[PBEsol ΔSCF on r2SCAN+rVV10 geometries] clean NiSi(010) surface (indexed in Pnma with b as the shortest axis), C atom (in C2H5Zn; bonded to 3 H and C) of reacted ZnEt2 (split into C2H5Zn (on Ni and Si) and C2H5 (on Si)), surface coverage 0.44 nm⁻² (remark: its lab check passed, but had no case like this; the thin slab distorts; the surface is metastable, as it has a lower form; other products may be lower): C 1s binding energy (referenced to the Fermi level, calibrated to one measured line) = 284.22 eV
[r2SCAN+rVV10] a-SiCN:H (39 at.% H, Si36N22C28H54), reaction Si-CH3 + HCl → Si-Cl + CH4 of one molecule with one Si-CH3 bond, at a typical Si–C linkage of 1.86 Å, target Si bonded to 2 N and 2 C, leaving C to 3 H and 1 Si, with Si–C–X angles of 110°, 110° and 113° (remark: barely checked against measurements; the glass is a bond-switching model; probably about 0.2 eV too low, to judge by coupled cluster on molecules; the highest of 2 saddles; a higher saddle may lie on the way): TS energy (relative to the isolated molecule and bare glass) = 1.15 eV, barrier to reaction from the molecule's energetically most favourable state beside the bond = 1.38 eV
[rev-vdW-DF2//r2SCAN+rVV10] fluorinated α-Al2O3(0001), with 15.3 F per nm², ligand transfer F* + Ga(CH3)3 → CH3* + GaF(CH3)2, which hands CH3 to a top Al atom (originally bonded to 3 O and 3 F), 1.37 nm² cell (remark: r2SCAN+rVV10 missed its lab check on barriers): intrinsic barrier from the adsorbed state = 1.60 eV, energy of the transition state relative to the isolated reactants = 1.27 eV
[harmonic transition-state theory on r2SCAN+rVV10//rev-vdW-DF2] surface reaction CNH2_ads → CNH_ads + H_ads on single-crystal W(110) (remark: the same calculation in rev-vdW-DF2 missed its lab check on barriers): lg(k_fwd/s⁻¹) at 200 °C = 3.1, lg(k_fwd/s⁻¹) at 300 °C = 5.0, lg(k_fwd/s⁻¹) at 400 °C = 6.3, log₁₀(k_−1/s⁻¹), reverse step, per site with θ = 1 for each reacting adsorbate, T = 300 °C = -3.4
[HSE] K (Cmcm), r2SCAN structure, axes a < b < c (remark: in the main functional it relaxed into a higher symmetry): average carrier speed at the Fermi level = 9.03 ×10⁵ m/s
[r2SCAN-D4//PBE0-D3(BJ)] gas-phase reaction Ti(OiPr)4 + H2O → Ti(OH)(OiPr)3 + iPrOH (remark: not checked against measurements): ΔH_rxn at 298 K = 15.8 kJ/mol
[HSE] orthorhombic tantalum(V) nitride, point defect Br_N, 8f Wyckoff site, 3 Ta neighbours, mean distance 2.01 Å: minimum Br–Ta interatomic distance in charge state +2 = 2.53 Å, Br off-site displacement, q = +2 = 1.09 Å
[PBE0-D3(BJ)/SMD//B3LYP-D4] aqueous-phase HF2⁻-induced Zn–O cleavage of Zn(OH)(H2O)2–OSn(OH)3 (a cluster representing an oxide of In, Ga, Zn or Sn, such as IGZO or ITO), plus 3 explicit H2O, etchant conc. 1 M, route beginning with attachment of the incoming group to the metal (remark: this method missed its lab check; includes the metal's uptake of water; the metal may hold too few waters; forms with a further bridge, which can be much lower, were left out): Gibbs free energy of association of the separated reactants into the reactant complex at 25 °C = -83.3 kJ/mol, relative Gibbs energy of TS1 (Zn-F formation, 25 °C, separated reactants taken as zero) = -72.9 kJ/mol, ΔG for forming the first intermediate, with the bond unbroken and a new non-water ligand on the metal, from the separate reactants at 25 °C = -108.5 kJ/mol, Gibbs free energy of TS2 (Zn–F bond formation) relative to the separated reactants at 25 °C = -87.4 kJ/mol, ΔG of the second intermediate vs. separated reactants (bond intact, new ligand other than H2O on the metal, 25 °C) = -103.4 kJ/mol, relative Gibbs energy of TS3 (Zn-O scission, 25 °C, separated reactants = 0) = -69.6 kJ/mol
[ωB97M-V//r2SCAN+rVV10] BF3 on β-Si3N4(0001) with surface coverages of 6.0 OH/nm² and 6.0 NH/nm², molecularly adsorbed at 0.67 per nm² (remark: not checked against measurements; the surface is metastable, as it has a lower form; a bond of the surface opens): E_ads (negative for stable adsorption) = -0.87 eV
[PBE0-D3(BJ) on r2SCAN+rVV10 geometries] amorphous SiBCN with 8% H (modelled as Si28B24N54C8H10), reaction Si-N + H2 → Si-H + H-N of one molecule with one Si-N bond, at one 1.75 Å bond picked as typical, with the attacked Si bonded to 4 N, and the leaving N to 1 B and 2 Si at angles of 109° and 129° to the bond (remark: the glass is a bond-switching model; this glass's gap and easiest reactions may be those of defects): theoretical supercell bandgap at the Γ point prior to insertion of the molecule = 4.30 eV, theoretical Γ-point band gap of the supercell in the pre-reaction complex = 4.32 eV
[optB88-vdW//rev-vdW-DF2] cyclo[CH2CH2CH2CH2CH2] adsorbed on Mo/N-terminated β-Mo2N(001) (remark: the same calculation in rev-vdW-DF2 missed its lab check): adsorption energy (negative values indicate binding) = -0.73 eV, E_f (vs. CH4(g), H2(g)) = 2.75 eV
[transition-state theory on ωB97M(2)//PBE0-D3(BJ)] the gas-phase reaction HfCl3(NEt2) → HfHCl3 + EtN=CHMe (remark: not checked against measurements; the saddle lies below the separated products): log10 of the high-pressure-limit rate constant in s⁻¹ at 200 °C = -6.5, log10 of the high-pressure-limit rate constant in s⁻¹ at 300 °C = -3.1, log10 of the high-pressure-limit rate constant in s⁻¹ at 400 °C = -0.6
[RPBE//rev-vdW-DF2] B2(a) → 2 B(a) over Rh(111) (remark: not checked against measurements): reaction energy with each species adsorbed separately = 0.02 eV
[r2SCAN+rVV10] metal-ferroelectric-metal stack of (001)-oriented P4mm BaTiO3 and Pt(001) electrodes at zero bias, 17 cation planes thick, ending in TiO2, at -1% biaxial strain, fcc Pt strained to fit the film, abrupt single-domain model, planes counted from the interface that the polarization points away from (remark: not checked against measurements): N(E_F) in cation plane 7 = 0.00022 per eV per cation, N(E_F) in cation plane 8 = 1.3e-05 per eV per cation, N(E_F) in cation plane 9 = 0.0017 per eV per cation, N(E_F) in cation plane 10 = 0.00011 per eV per cation, N(E_F) in cation plane 11 = 0.017 per eV per cation, N(E_F) in cation plane 12 = 0.00069 per eV per cation
[r2SCAN+rVV10] bare TiN(100), reaction [C4H9S]* + W(CO)6 → [C4H9S]W(CO)5* + CO at a full inhibitor layer of butanethiol (bound by BuSH → C4H9S* + ½ H2; 5.6 per nm²), less one molecule per cell,, 1.78 nm² cell (remark: not checked against measurements; a higher saddle may lie on the way; an unconfirmed saddle; the reference layer relaxed to a lower form): apparent barrier (transition state vs. separated reactants) = 2.52 eV
[RPBE//PBE0-D3(BJ)] gas-phase reaction iPr-dad → CH3CH(CH3)NCHCHNCHCH3 + CH3, iPr-dad: 1,4-diisopropyl-1,4-diazabutadiene: Δ_rH(298 K) = 237.7 kJ/mol
[r2SCAN + T-matrix and Boltzmann transport] cubic C (carbon) (Fd-3m), point defect Co_i, q = -1, no scattering by free electrons or holes (remark: this method missed its lab check on dopants that give free carriers): lattice heat conductivity for 1 × 10¹⁷ defects per cubic centimetre at room temperature = 2310 W/(m·K), κ_L at room temperature with 1 × 10¹⁸ defects/cm³ = 2100 W/(m·K), κ_ph (T = 300 K, n_def = 1 × 10¹⁹ cm⁻³) = 1270 W/(m·K), lattice thermal conductivity (LTC) with 1 × 10^20 defects/cm^3 at room temperature = 391 W/(m·K)
[rev-vdW-DF2] Co(acac)2 adsorbed on Co/Si-terminated CoSi2(110), acac: acetylacetonate: vibrational zero-point energy change accompanying adsorption = -0.01 eV, q_Bader(ads) = -1.95 e, ΔΦ upon adsorption (1 adsorbate per 1.62 nm²) = -1.07 eV, top harmonic vibrational frequency of the adsorbed species = 3110 cm⁻¹
[RPBE on rescaled r2SCAN geometries] TiAlN2 (I41/amd), H trapped at a vacancy of Ti, H next to 1 N, one Al atom moved from its own site to a site of Ti (remark: not checked against measurements; the lone vacancy reconstructs, with one Al atom moved from its own site to a site of Ti): interstitial H–vacancy binding energy without zero-point correction (positive = attractive) = 2.01 eV, zero-point-corrected vacancy binding energy E_bind of interstitial H (ZPE from r2SCAN, positive when binding is favorable) = 1.99 eV
[harmonic transition-state theory on r2SCAN+rVV10//rev-vdW-DF2] the reaction CH3CH(CH3)NCH* + O* → CH3CH(CH3)NC* + OH* on Ni(111) (remark: the same calculation in rev-vdW-DF2 missed its lab check on barriers): log10(k_f/s⁻¹) at 200 °C, per site at unit coverages = 1.2, log10(k_f/s⁻¹) at 300 °C, per site at unit coverages = 3.4, log10(k_f/s⁻¹) at 400 °C, per site at unit coverages = 5.0, log₁₀(k_−1/s⁻¹), reverse step, per site with θ = 1 for each reacting adsorbate, T = 300 °C = 2.0
[ωB97M-V//ωB97X-D3(BJ)] gas-phase bond cleavage in CF2ClBr⁻ yielding CF2Br + Cl⁻ (remark: not checked against measurements): D(0 K) = 0.92 eV
[HSE06 (partly with r2SCAN force constants) + T-matrix and Boltzmann transport] diamond cubic silicon, point defect Ni_i, with 1 × 10²⁰ cm⁻³ of charge-neutral defects (remark: the same calculation in r2SCAN missed its lab check; rough, as an atom is too loosely held to be harmonic): phonon thermal conductivity degradation (T = 300 K) = 53 %, increase in inverse thermal conductivity at room temperature = 6.6 m K/kW
[GGA-PBEsol] Ta at the Σ11 (113) symmetric tilt grain boundary about [1-10] in bcc Mo, one segregated atom for every 0.99 nm² of boundary (remark: only its sign in r2SCAN was checked against measurements): change in ideal work of separation per segregant atom, Rice-Wang thermodynamic model, segregant remaining at its as-fractured site (negative if embrittling) = 0.54 eV
[ωB97M-V//r2SCAN+rVV10] acetylacetone (enol) adsorbed on hydroxylated wurtzite ZnO(10-10), with 3.0 terminal OH, 3.0 bridging OH and 3.0 H2O per nm², coverage 0.75 per nm², reacted: split into C5H7O2 (on Zn) and H (on O), 1 O-H bond opened (remark: not checked against measurements; other products may be lower): reactive chemisorption energy, gas-phase reference (negative = exothermic) = -0.90 eV